Computed values

When wurtzite-type Zn0.67Mg0.33O containing Sc at 8.33% of cation sites and charge-balancing cation vacancies at 4.17% of cation sites (zero external stress, random alloy modelled by one Zn26Mg16Sc4O48 SQS, no domain walls) is calculated with r²SCAN+rVV10 (remark: not checked against measurements), the piezoelectric coefficient e31 is -0.33 C/m², the piezoelectric coefficient e15 is -0.31 C/m² and the effective piezoelectric stress coefficient e31,f of a clamped film is -3.07 C/m².
We ran r²SCAN on Ba/Mo co-substituted Pca2₁ HfO2 (Ba on 3.12% of cation sites, Mo on 3.12% of cation sites) (zero stress, single Hf30BaMoO64 SQS, single domain, axis 1 ∥ long axis, axis 3 ∥ P (fluorite reference)) (remark: not checked against measurements) and found that its piezoelectric coefficient e31 is -3.24 C/m², its piezoelectric coefficient e32 is -1.78 C/m², its piezoelectric coefficient e15 is -0.43 C/m² and its piezoelectric coefficient e24 is 0.71 C/m².